Simulation summary

Formula  System  Method  Remark  Binding energy E<sub>b</sub> of the rhodium 3d5/2 level with respect to the Fermi energy after calibration to one experimental line [eV]  Rhodium 3d5/2 core-electron binding energy shift (ΔCEBE) from the same level in the substrate [eV]
clean Rh(111)  surface Rh atom (bonded to H and 9 Rh, and to Si of the adsorbate; 0.2 Å above the adsorbate-free surface's top heavy atom) beside reacted SiH(NMe2)3 (split into C6H18N3Si (on Rh) and H (on Rh)), 1.01 nm⁻² coverage  PBEsol ΔSCF on r2SCAN+rVV10 geometries  its lab check passed, but had no case like this; other products may be lower  307.04  -0.18